Q: What does r2SCAN give for a Ga atom (bonded to 4 O; 3.78 Å from the defect) at an O vacancy holding two H (charge +2; as one H on metal and a hydroxyl; the missing O was bonded to 1 In, 1 Ga and 1 Zn; nearest metals Zn at 1.9 Å, Ga at 1.9 Å, In at 2.3 Å, Ga at 3.3 Å and In at 3.7 Å) in amorphous In-Ga-Zn-O (In:Ga:Zn = 3:2:1) (remark: not checked against measurements; a learned potential made the glass; without the cell's charged background, about 0.2 eV higher per unit of positive charge; with the core hole its sign may differ)?
A: The initial-state ΔBE(Ga 1s) vs. the Ga mean in the defect-free film is 0.41 eV and the initial-state ΔBE(Ga 1s) vs. the same atom without the defect is 0.02 eV.

Task: estimate the r2SCAN result for a Ga atom (bonded to 5 O; to 4 O without the defect; 3.37 Å from the defect) at an O vacancy (charge +2; the missing O was bonded to 3 Ga; nearest metals Ga at 2.6 Å, Ga at 2.7 Å, Ga at 2.8 Å, Ga at 3.0 Å and Ga at 3.4 Å) in amorphous Ga-Zn oxide (Ga:Zn = 5:1) (remark: not checked against measurements; a learned potential made the glass; without the cell's charged background, about 0.2 eV higher per unit of positive charge; with the core hole its sign may differ).
Answer: initial-state ΔBE(Ga 1s) vs. the Ga mean in the defect-free film -0.14 eV and initial-state ΔBE(Ga 1s) vs. the same atom without the defect 0.04 eV

Task: estimate the r2SCAN result for a Ga atom (neighbours O at 1.89, 1.91, 1.94 and 2.01 Å; H at 1.64 Å; nearest metal Zn at 2.91 Å; 1.64 Å from the defect) at an O vacancy holding one H (charge -1; as H on metal; the missing O was bonded to 3 Ga; nearest metals Ga at 1.5 Å, Ga at 2.0 Å, Zn at 2.7 Å, Ga at 2.8 Å and Zn at 3.4 Å) in Ga-Zn-O in the amorphous phase (Ga:Zn at. ratio 2:1) (remark: not checked against measurements; a learned potential made the glass; metals trap two of the electrons; without the cell's charged background, about 0.2 eV higher per unit of positive charge; with the core hole its sign may differ).
Answer: initial-state ΔBE(Ga 1s) vs. the Ga mean in the defect-free film -0.10 eV and initial-state ΔBE(Ga 1s) vs. the same atom without the defect 0.09 eV

Q: What does r2SCAN give for a Ga atom (neighbours O at 1.83, 1.83, 1.87, 1.97 and 2.32 Å; nearest metal Ga at 2.93 Å) in In-Ga-O in the amorphous phase (In:Ga at. ratio 1:2) (quenched, defect-free, sample ID 6) (remark: not checked against measurements; a learned potential made the glass)?
A: The initial-state ΔBE(Ga 1s) vs. the Ga mean in the defect-free film is 0.11 eV.

Task: estimate the r2SCAN result for a Ga atom (bonded to 5 O; 3.37 Å from the defect) at an O vacancy holding one H (charge +1; as H on metal; the missing O was bonded to 1 In, 2 Ga and 1 Zn; nearest metals Ga at 1.8 Å, In at 2.3 Å, Ga at 2.8 Å, Zn at 2.9 Å and Zn at 3.2 Å) in amorphous In-Ga-Zn oxide (In:Ga:Zn = 1:4:1) (remark: not checked against measurements; a learned potential made the glass; without the cell's charged background, about 0.2 eV higher per unit of positive charge; with the core hole its sign may differ).
Answer: initial-state ΔBE(Ga 1s) vs. the Ga mean in the defect-free film 0.17 eV and initial-state ΔBE(Ga 1s) vs. the same atom without the defect 0.23 eV

Q: What does r2SCAN give for a Ga atom (bonded to 4 O; 3.41 Å from the defect) at an O vacancy (charge 0; the missing O was bonded to 1 Ga and 2 Zn; nearest metals Zn at 1.3 Å, Ga at 1.6 Å, Zn at 2.2 Å, Zn at 3.4 Å and Ga at 3.4 Å) in Ga-Zn-O in the amorphous phase (Ga:Zn at. ratio 1:2) (remark: not checked against measurements; a learned potential made the glass; with the core hole its sign may differ)?
A: The initial-state ΔBE(Ga 1s) vs. the Ga mean in the defect-free film is -0.49 eV and the initial-state ΔBE(Ga 1s) vs. the same atom without the defect is -0.30 eV.

Task: estimate the r2SCAN result for a Ga atom (bonded to 5 O; to 4 O without the defect; 2.64 Å from the defect) at interstitial H (charge -1; as a hydroxyl; nearest metals Zn at 2.6 Å, Zn at 2.6 Å, Zn at 2.6 Å, Ga at 2.6 Å and Zn at 2.8 Å) in amorphous In-Ga-Zn-O (In:Ga:Zn = 1:3:6) (remark: not checked against measurements; a learned potential made the glass; it may ionize in a larger cell; metals trap two of the electrons, and in HSE06 such forms are almost never as stable as charge +1; includes a lasting rearrangement of the glass; without the cell's charged background, about 0.2 eV higher per unit of positive charge; with the core hole its sign may differ).
Answer: initial-state ΔBE(Ga 1s) vs. the Ga mean in the defect-free film 0.03 eV and initial-state ΔBE(Ga 1s) vs. the same atom without the defect -0.12 eV